Computed values

Sb₄Te₄Se₃S [No. 1] | PET-OMAD-S+D3(BJ) (machine-learned potential) (remark: doubtful) | energy of mixing from SbTeSe and SbTeS in the C2/m structure 3.383 meV/atom